Simulation summary

[r²SCAN] underdense amorphous InGaZnO4 of density 5.53 g/cm³, In atom (bonded to 6 O at 2.06 to 2.60 Å), defect-free, quenched sample 2 (remark: such values missed their lab check, which had only other elements; a learned potential made the glass): ¹¹⁵In nuclear quadrupole coupling constant (C_Q) = -167 MHz, asymmetry ηQ of the quadrupole coupling tensor = 0.57